Computed values

NiFe (C2/m), +1.5% equibiaxial strain in (100), other strain components zero; PBE; nearest-neighbor distance averaged over all atoms 2.470 angstrom; shortest Fe nearest-neighbour distance 2.470 angstrom; longest Fe–X distance (X = first-shell neighbor) 2.596 angstrom